[DFT-r2SCAN] PdSnSe₄, neutral Sn vacancy (VSn) in a sheet, 36-atom host supercell: thickness between the outermost atoms = 3.229 Å, avg. 1NN radial relaxation around the defect (+ outward, − inward) = -0.428 Å, maximum atomic displacement in the host lattice = 1.312 Å
[DFT-HSE06] Sn₂S₃, neutral S vacancy (VS) (4-fold site) in a sheet, 30-atom host supercell: thickness between the outermost atoms = 3.811 Å, avg. 1NN radial relaxation around the defect (+ outward, − inward) = -0.137 Å, maximum atomic displacement in the host lattice = 0.345 Å
[DFT-r2SCAN] Hf₂TaSe₆, neutral Hf vacancy (VHf) in a sheet, 27-atom host supercell: thickness between the outermost atoms = 3.240 Å, avg. 1NN radial relaxation around the defect (+ outward, − inward) = 0.017 Å, maximum atomic displacement in the host lattice = 0.205 Å
[DFT-r2SCAN] PdTeI₂, substitutional S impurity at the I site (SI) (2-fold site) in a sheet, 12.5% S substitution: thickness between the outermost atoms = 7.415 Å, average bond length at the dopant site (2 nearest neighbors) = 2.529 Å, ΔA_atom/A_atom = -1.321 %
[DFT-r2SCAN] TaMoReS₆, neutral S vacancy (VS) (next to 1 Re and 2 Ta) in a sheet, 27-atom host supercell: thickness between the outermost atoms = 3.236 Å, avg. 1NN radial relaxation around the defect (+ outward, − inward) = -0.007 Å, maximum atomic displacement in the host lattice = 0.099 Å
[DFT-r2SCAN] PdSeO₃, neutral Se vacancy (VSe) in a sheet, 40-atom host supercell: thickness between the outermost atoms = 4.536 Å, avg. 1NN radial relaxation around the defect (+ outward, − inward) = -0.124 Å, maximum atomic displacement in the host lattice = 0.937 Å
[DFT-PBEsol] Sn₃Se₃S, neutral Sn-on-Se antisite defect (SnSe) (2-fold site) in a sheet, 28-atom host supercell: thickness between the outermost atoms = 7.455 Å, avg. 1NN radial relaxation around the defect (+ outward, − inward) = -0.100 Å, maximum atomic displacement in the host lattice = 0.432 Å
[DFT-r2SCAN] Zr₂TaSnSe₈, neutral Ta-on-Zr antisite defect (TaZr) (site 1 of 2) in a sheet, 36-atom host supercell: thickness between the outermost atoms = 3.277 Å, avg. 1NN radial relaxation around the defect (+ outward, − inward) = -0.098 Å, maximum atomic displacement in the host lattice = 0.144 Å
[DFT-r2SCAN] Hf₃S₃Se₂Te, neutral Te-on-S antisite defect (TeS) in a sheet, 36-atom host supercell: thickness between the outermost atoms = 3.796 Å, avg. 1NN radial relaxation around the defect (+ outward, − inward) = 0.034 Å, maximum atomic displacement in the host lattice = 0.073 Å
[DFT-r2SCAN] Ni₅SiSe₂, neutral Ni-on-Se antisite defect (NiSe) in a sheet, 32-atom host supercell: thickness between the outermost atoms = 6.332 Å, avg. 1NN radial relaxation around the defect (+ outward, − inward) = 0.003 Å, maximum atomic displacement in the host lattice = 0.013 Å
[DFT-r2SCAN] CaPS₃, neutral P vacancy (VP) in a sheet, 40-atom host supercell: thickness between the outermost atoms = 4.346 Å, avg. 1NN radial relaxation around the defect (+ outward, − inward) = -0.402 Å, maximum atomic displacement in the host lattice = 1.991 Å
[DFT-HSE06] Mn₂CoO₆, neutral Co-on-Mn antisite defect (CoMn) in a sheet, 27-atom host supercell (remark: not the ground state): thickness between the outermost atoms = 1.875 Å, avg. 1NN radial relaxation around the defect (+ outward, − inward) = -0.021 Å, maximum atomic displacement in the host lattice = 0.027 Å
[r²SCAN+D3(BJ)] HfTeHI (space group R3m), sheet, thickness of 3 layers: thickness between the outermost atoms = 19.08 Å, average spacing between neighboring layers = 7.543 Å
[DFT-r2SCAN] ordered Sn₀.₅Ge₀.₅Se₂, substitutional Sb impurity at the Sn site (SbSn) in a sheet, 25% Sb substitution: thickness between the outermost atoms = 3.126 Å, average bond length at the dopant site (6 nearest neighbors) = 2.716 Å, ΔA_atom/A_atom = 0.189 %
[DFT-HSE06] YFeF₆, substitutional Co impurity at the Fe site (CoFe) in a sheet, 25% Co substitution: thickness between the outermost atoms = 2.533 Å, average bond length at the dopant site (6 nearest neighbors) = 1.922 Å, ΔA_atom/A_atom = -0.377 %
[DFT-PBEsol] CaMgP₂Se₆, neutral Se vacancy (VSe) in a sheet, 30-atom host supercell: thickness between the outermost atoms = 3.612 Å, maximum atomic displacement in the host lattice = 0.486 Å
[DFT-r2SCAN] Sn₂GeS₂Se₄, substitutional Bi impurity at the Sn site (BiSn) in a sheet, 16.7% Bi substitution: thickness between the outermost atoms = 3.135 Å, average bond length at the dopant site (6 nearest neighbors) = 2.787 Å, ΔA_atom/A_atom = 1.120 %
[DFT-r2SCAN] ordered Zr₀.₅Ti₀.₅SeTe, neutral Ti-on-Te antisite defect (TiTe) in a sheet, 36-atom host supercell: thickness between the outermost atoms = 3.828 Å, avg. 1NN radial relaxation around the defect (+ outward, − inward) = 0.445 Å, maximum atomic displacement in the host lattice = 0.501 Å
[DFT-r2SCAN] Hf₂ZrS₄Se₂, neutral Zr vacancy (VZr) in a sheet, 36-atom host supercell: thickness between the outermost atoms = 3.665 Å, avg. 1NN radial relaxation around the defect (+ outward, − inward) = -0.128 Å, maximum atomic displacement in the host lattice = 0.821 Å
[DFT-PBEsol] SrTiF₆, (110) film, slab thickness of about 9 Å, indexed in the ordered cell, F atoms nearest the surface replaced with H: thickness between the outermost atoms = 8.853 Å, nearest-neighbour distance from a substitution site to the rest of the slab = 1.718 Å
[HSE06+D3] TaSe2H (space group R3m), sheet, 3 layers: thickness between the outermost atoms = 16.98 Å, average spacing between neighboring layers = 6.752 Å
[DFT-r2SCAN] VMn₃Te₈, neutral vanadium-on-Mn antisite defect in a sheet, 36-atom host supercell: thickness between the outermost atoms = 3.366 Å, avg. 1NN radial relaxation around the defect (+ outward, − inward) = 0.044 Å, maximum atomic displacement in the host lattice = 0.221 Å
[DFT-r2SCAN] ordered ZrSe₁.₅Te₀.₅, neutral Te vacancy (VTe) in a sheet, 36-atom host supercell: thickness between the outermost atoms = 3.628 Å, avg. 1NN radial relaxation around the defect (+ outward, − inward) = 0.392 Å, maximum atomic displacement in the host lattice = 0.403 Å
[DFT-r2SCAN] AsP, neutral P vacancy (VP) in a sheet, 32-atom host supercell: thickness between the outermost atoms = 1.378 Å, avg. 1NN radial relaxation around the defect (+ outward, − inward) = -0.002 Å, maximum atomic displacement in the host lattice = 0.091 Å
[DFT-r2SCAN] Pd₅SnTe₂, neutral Pd vacancy (VPd) (10-fold site) in a sheet, 32-atom host supercell: thickness between the outermost atoms = 7.273 Å, avg. 1NN radial relaxation around the defect (+ outward, − inward) = -0.075 Å, maximum atomic displacement in the host lattice = 0.304 Å
[DFT-r2SCAN] Zr₂TiSe₆, neutral Ti-on-Zr antisite defect (TiZr) in a sheet, 36-atom host supercell: thickness between the outermost atoms = 3.083 Å, avg. 1NN radial relaxation around the defect (+ outward, − inward) = -0.103 Å, maximum atomic displacement in the host lattice = 0.106 Å
[DFT-r2SCAN] Zr₂TaSe₆, neutral Ta-on-Zr antisite defect (TaZr) in a sheet, 36-atom host supercell: thickness between the outermost atoms = 3.205 Å, avg. 1NN radial relaxation around the defect (+ outward, − inward) = -0.063 Å, maximum atomic displacement in the host lattice = 0.096 Å
[DFT-HSE06] ordered HfPtS₁.₅Se₂.₅, neutral S-on-Pt antisite defect (SPt) in a sheet, 36-atom host supercell: thickness between the outermost atoms = 3.315 Å, avg. 1NN radial relaxation around the defect (+ outward, − inward) = 0.071 Å, maximum atomic displacement in the host lattice = 0.265 Å
[DFT-r2SCAN] ordered BiSbS₀.₅Te₂.₅, neutral Te vacancy (VTe) (site 3 of 5) in a sheet, 20-atom host supercell: thickness between the outermost atoms = 7.455 Å, avg. 1NN radial relaxation around the defect (+ outward, − inward) = -0.098 Å, maximum atomic displacement in the host lattice = 0.289 Å
[HSE06+D3] HBiSe2O6 (space group Cc), sheet, 3 layers: thickness between the outermost atoms = 19.74 Å, average spacing between neighboring layers = 7.369 Å
[DFT-HSE06] ZnPS₃, neutral S vacancy (VS) (site 2 of 3) in a sheet, 30-atom host supercell: thickness between the outermost atoms = 4.509 Å, avg. 1NN radial relaxation around the defect (+ outward, − inward) = -0.344 Å, maximum atomic displacement in the host lattice = 0.925 Å
[DFT-HSE06] ZnB₂C₈N₈, neutral C-on-N antisite defect (CN) (site 2 of 2) in a sheet, 19-atom host supercell: thickness between the outermost atoms = 10.05 Å, avg. 1NN radial relaxation around the defect (+ outward, − inward) = 0.059 Å, maximum atomic displacement in the host lattice = 0.139 Å